{"formula": "Li2Cu2O3 (lithium copper oxide)", "sg": "Immm, No. 71", "xc": "HSE06 hybrid DFT", "enthalpy of formation [eV/atom]": -1.24}